Computed values

HSE06 on r2SCAN geometries gives a Ga atom (bonded to 4 O; 3.96 Å from the defect) at an O vacancy (charge 0; the missing O was bonded to 3 Ga; nearest metals Ga at 1.6 Å, Ga at 1.7 Å, Ga at 2.4 Å, Ga at 2.8 Å and Ga at 3.2 Å) in a-In–Ga–Zn–O with cation ratio In:Ga:Zn = 1:4:1 (remark: such values missed their lab check; a learned potential made the glass) a ⁷¹Ga NMR quadrupolar coupling parameter C_Q of 23.7 MHz.
DFT (r2SCAN) gives a Ga atom (bonded to 4 O; to 5 O without the defect; 2.58 Å from the defect) at an O vacancy holding two H (charge +2; as one H on metal and a hydroxyl; the missing O was bonded to 1 In and 2 Ga; nearest metals Ga at 1.8 Å, In at 2.1 Å, Ga at 2.2 Å, In at 3.3 Å and Ga at 3.6 Å) in amorphous In-Ga mixed oxide with a molar In-to-Ga ratio of 1:2 (remark: such values missed their lab check; a learned potential made the glass; the structure isn't a minimum in HSE06) a ⁷¹Ga NMR quadrupolar coupling parameter C_Q of 15.9 MHz and an electric-field-gradient (EFG) asymmetry η of 0.29.
HSE06 on r2SCAN geometries predicts that a Ga atom (bonded to 4 O; 2.73 Å from the defect) at interstitial H (charge -1; as a hydroxyl; nearest metals Zn at 2.4 Å, Ga at 2.5 Å, Ga at 2.7 Å, Zn at 2.9 Å and Zn at 2.9 Å) in amorphous InGaZnO4 (remark: such values missed their lab check; a learned potential made the glass; it may ionize in a larger cell; metals trap two of the electrons, and in HSE06 such forms are almost never as stable as charge +1) has a ⁷¹Ga NMR quadrupolar coupling parameter C_Q of 17.2 MHz.
DFT (r2SCAN) predicts that a Ga atom (bonded to 4 O; to 5 O without the defect; 2.24 Å from the defect) at an O vacancy holding one H (charge +1; as H on metal; the missing O was bonded to 1 In, 2 Ga and 1 Zn; nearest metals Ga at 2.0 Å, Ga at 2.2 Å, Zn at 2.2 Å, In at 2.6 Å and Ga at 2.9 Å) in amorphous In-Ga-Zn oxide (In:Ga:Zn = 2:3:1) (remark: such values missed their lab check; a learned potential made the glass; includes a lasting rearrangement of the glass; the sign means little, as η is near 1) has a ⁷¹Ga NMR quadrupolar coupling parameter C_Q of 15.5 MHz and an electric-field-gradient (EFG) asymmetry η of 0.90.
LAK on r2SCAN geometries gives a Ga atom (bonded to 5 O; to 4 O without the defect; 2.35 Å from the defect) at interstitial H (charge +1; as a hydroxyl; nearest metals Ga at 2.3 Å, Ga at 2.4 Å, Ga at 2.5 Å, Ga at 2.7 Å and Ga at 3.1 Å) in amorphous Ga2O3 (remark: such values missed their lab check; a learned potential made the glass) a ⁷¹Ga NMR quadrupolar coupling parameter C_Q of -7.7 MHz.
r2SCAN with semicore states predicts that a Ga atom (bonded to 4 O at 1.83 to 1.97 Å) in amorphous In-Ga mixed oxide with a molar In-to-Ga ratio of 1:5 (defect-free, melt-quenched sample 2) (remark: such values missed their lab check; a learned potential made the glass) has a ⁷¹Ga NMR quadrupolar coupling parameter C_Q of 19.9 MHz.
DFT (r2SCAN) predicts that a Ga atom (bonded to 4 O; 3.78 Å from the defect) at interstitial H (charge +1; as a hydroxyl; nearest metals Ga at 2.3 Å, Zn at 2.4 Å, Ga at 2.5 Å, Zn at 2.7 Å and Ga at 2.9 Å) in a-In–Ga–Zn–O with cation ratio In:Ga:Zn = 1:2:1 (remark: such values missed their lab check; a learned potential made the glass) has a ⁷¹Ga NMR quadrupolar coupling parameter C_Q of 17.7 MHz and an electric-field-gradient (EFG) asymmetry η of 0.53.
HSE06 on r2SCAN geometries predicts that a Ga atom (bonded to 4 O; 3.40 Å from the defect) at interstitial H (charge -1; as H on metal; nearest metals Ga at 1.7 Å, Zn at 2.0 Å, Zn at 2.4 Å, Zn at 2.8 Å and Zn at 3.2 Å) in amorphous In-Ga-Zn oxide (In:Ga:Zn = 2:1:3) (remark: such values missed their lab check; a learned potential made the glass; usually not the lowest form at this charge) has a ⁷¹Ga NMR quadrupolar coupling parameter C_Q of -16.2 MHz.
DFT (r2SCAN) predicts that a Ga atom (bonded to 4 O; 3.19 Å from the defect) at an O vacancy (charge 0; the missing O was bonded to 1 In and 3 Ga; nearest metals Ga at 1.4 Å, Ga at 1.5 Å, Ga at 2.4 Å, In at 2.4 Å and Ga at 3.2 Å) in a-In–Ga–Zn–O with cation ratio In:Ga:Zn = 1:3:2 (remark: such values missed their lab check; a learned potential made the glass) has a ⁷¹Ga NMR quadrupolar coupling parameter C_Q of 16.0 MHz and an electric-field-gradient (EFG) asymmetry η of 0.13.
r2SCAN with semicore states predicts that a Ga atom (bonded to 4 O at 1.82 to 1.90 Å) in amorphous Ga-Zn mixed oxide with a molar Ga-to-Zn ratio of 1:2 (defect-free, melt-quenched sample 1) (remark: such values missed their lab check; a learned potential made the glass) has a ⁷¹Ga NMR quadrupolar coupling parameter C_Q of -10.8 MHz.
HSE06 on r2SCAN geometries gives a Ga atom (bonded to 4 O at 1.81 to 1.88 Å) (the higher in coupling of 2 such) in a-In–Ga–Zn–O with cation ratio In:Ga:Zn = 2:2:1 (defect-free, melt-quenched sample 6) (remark: such values missed their lab check; a learned potential made the glass; the sign means little, as η is near 1) a ⁷¹Ga NMR quadrupolar coupling parameter C_Q of 14.7 MHz.
DFT (r2SCAN) predicts that a Ga atom (bonded to 5 O; 3.91 Å from the defect) at interstitial H (charge +1; as a hydroxyl; nearest metals Zn at 2.2 Å, Zn at 2.4 Å, Zn at 2.5 Å, Ga at 2.7 Å and Zn at 2.9 Å) in amorphous Ga-Zn oxide (Ga:Zn = 2:1) (remark: such values missed their lab check; a learned potential made the glass) has a ⁷¹Ga NMR quadrupolar coupling parameter C_Q of 10.1 MHz and an electric-field-gradient (EFG) asymmetry η of 0.26.
LAK on r2SCAN geometries gives a Ga atom (bonded to 4 O; 3.46 Å from the defect) at an O vacancy (charge 0; the missing O was bonded to 2 In and 1 Ga; nearest metals In at 1.5 Å, In at 1.8 Å, Ga at 1.9 Å, Ga at 3.5 Å and In at 3.6 Å) in amorphous In-Ga oxide (In:Ga = 2:1) (remark: such values missed their lab check; a learned potential made the glass) a ⁷¹Ga NMR quadrupolar coupling parameter C_Q of -12.1 MHz.
r2SCAN with semicore states gives a Ga atom (bonded to 5 O at 1.87 to 2.07 Å) in a-In–Ga–Zn–O with cation ratio In:Ga:Zn = 3:1:2 (defect-free, melt-quenched sample 4) (remark: such values missed their lab check; a learned potential made the glass) a ⁷¹Ga NMR quadrupolar coupling parameter C_Q of -14.0 MHz.
HSE06 on r2SCAN geometries gives a Ga atom (bonded to 5 O; to 4 O without the defect; 2.39 Å from the defect) at interstitial H (charge -1; as a hydroxyl; nearest metals Ga at 2.4 Å, Zn at 2.6 Å, Ga at 2.6 Å, Ga at 2.6 Å and In at 2.9 Å) in a-In–Ga–Zn–O with cation ratio In:Ga:Zn = 2:1:1 (remark: such values missed their lab check; a learned potential made the glass; the structure isn't a minimum in HSE06; metals trap two of the electrons, and in HSE06 such forms are almost never as stable as charge +1; includes a lasting rearrangement of the glass) a ⁷¹Ga NMR quadrupolar coupling parameter C_Q of 23.1 MHz.
LAK on r2SCAN geometries gives a Ga atom (bonded to 4 O; 3.73 Å from the defect) at interstitial H (charge +1; as a hydroxyl; nearest metals In at 2.4 Å, In at 2.8 Å, Zn at 2.8 Å, In at 2.8 Å and In at 2.9 Å) in a-In–Ga–Zn–O with cation ratio In:Ga:Zn = 3:1:1 (remark: such values missed their lab check; a learned potential made the glass) a ⁷¹Ga NMR quadrupolar coupling parameter C_Q of 19.9 MHz.
DFT (r2SCAN) gives a Ga atom (bonded to 4 O at 1.82 to 1.90 Å) in a-In–Ga–Zn–O with cation ratio In:Ga:Zn = 4:2:3 (defect-free, melt-quenched sample 6) (remark: such values missed their lab check; a learned potential made the glass; the sign means little, as η is near 1) a ⁷¹Ga NMR quadrupolar coupling parameter C_Q of -12.5 MHz and an electric-field-gradient (EFG) asymmetry η of 0.91.
LAK on r2SCAN geometries gives a Ga atom (bonded to 4 O; 3.61 Å from the defect) at interstitial H (charge -1; as H on metal; nearest metals Zn at 1.6 Å, Zn at 1.7 Å, Zn at 2.7 Å, Zn at 3.0 Å and Zn at 3.0 Å) in amorphous In-Ga-Zn oxide (In:Ga:Zn = 1:3:6) (remark: such values missed their lab check; a learned potential made the glass; usually not the lowest form at this charge) a ⁷¹Ga NMR quadrupolar coupling parameter C_Q of -18.7 MHz.
DFT (r2SCAN) predicts that a Ga atom (bonded to 4 O; 3.81 Å from the defect) at an O vacancy holding one H (charge +1; as H on metal; the missing O was bonded to 3 In and 1 Ga; nearest metals In at 1.9 Å, In at 2.2 Å, In at 2.6 Å, Ga at 2.7 Å and In at 3.8 Å) in a-In–Ga–Zn–O with cation ratio In:Ga:Zn = 3:2:1 (remark: such values missed their lab check; a learned potential made the glass) has a ⁷¹Ga NMR quadrupolar coupling parameter C_Q of -23.7 MHz and an electric-field-gradient (EFG) asymmetry η of 0.32.
DFT (r2SCAN) predicts that a Ga atom (with a share of the trapped electrons; neighbours O at 1.87, 1.87 and 1.98 Å; nearest metal In at 2.71 Å; 2.09 Å from the defect) at an O vacancy holding one H (charge -1; as H on metal; the missing O was bonded to 1 Ga and 2 Zn; nearest metals Zn at 2.0 Å, Zn at 2.0 Å, Ga at 2.1 Å, In at 2.6 Å and Ga at 3.3 Å) in a-In–Ga–Zn–O with cation ratio In:Ga:Zn = 5:1:3 (remark: such values missed their lab check; a learned potential made the glass; metals trap two of the electrons, and in HSE06 such forms are almost never as stable as charge +1; the sign means little, as η is near 1) has a ⁷¹Ga NMR quadrupolar coupling parameter C_Q of 14.5 MHz and an electric-field-gradient (EFG) asymmetry η of 0.93.